DFT results

L21 AlCo2Ti, +2% uniaxial deformation along [110], cell otherwise fixed; EAM (force field); energy relative to the unstrained cell: 2.862 meV/atom; uniaxial stress, positive in tension: 3.208 GPa